bare TiN(100) surface, reaction Hf(NEtMe)4 → Hf(NEtMe)3* + NEtMe* (dissociative adsorption), lateral cell area of 1.16 nm² / RPBE//r2SCAN+rVV10 (remark: not checked against measurements) / reaction energy (from the separated reactants to the product) 1.52 eV / reaction energy (from the separated reactants to the product, at the best site found) 1.43 eV
[Pd(C2H7NO)(H2O)2]²⁺ dissolved in water, square planar, singlet, ligand bound by 1 alcohol OH and 1 amine N, protonated at coordinated alcohol O; ligand, in any protonation state: ethanolamine / ωB97M-V/SMD//B3LYP-D4 with no outer waters / Wiberg bond order from Pd to the ligand's amine N 0.51 / Wiberg bond order from Pd to the ligand's alcohol OH 0.32 / lowest Wiberg bond order from Pd to water 0.25 / highest Wiberg bond order from Pd to water 0.30
amorphous mixed oxide of indium, gallium and zinc in the atomic proportions 3:2:1, Ga atom (bonded to 4 O; 3.95 Å from the defect) at an O vacancy (charge 0; the missing O was bonded to 3 In and 1 Ga; nearest metals In at 1.4 Å, Ga at 2.1 Å, In at 2.3 Å, In at 2.6 Å and Zn at 3.3 Å) / HSE06 on r2SCAN geometries (remark: such values missed their lab check; a learned potential made the glass; it may ionize in a larger cell) / quadrupole coupling C_Q of ⁷¹Ga 26.2 MHz
cubic In2O3, V(In)-Ga(In) associate, charge 0, spin 1/2, on the In site with 6 O at a mean 2.19 Å and the In site with 6 O at a mean 2.19 Å, about C1 symmetry, nucleus: In with 6 O at 2.13 to 2.44 Å, 3.28 Å from the atom with the most spin / r2SCAN on HSE06 geometries (remark: the isotropic part lacks core polarization) / isotropic ¹¹⁵In hyperfine coupling a -39.0 MHz / axial ¹¹⁵In hyperfine coupling b (A∥ = a + 2b) 0.59 MHz